Simulation summary

Q: What does PBEsol, for the best-conducting or the mean polarisation give for K6AlO3 (space group P-1) (wavelength: 633, thickness: 10)?
A: The energy of the lowest plasmon for the best-conducting or the mean polarisation is 2.25 eV.

Task: estimate the r²SCAN result for Tb₂PS (space group R-3m, No. 166).
Answer: bulk modulus 95 GPa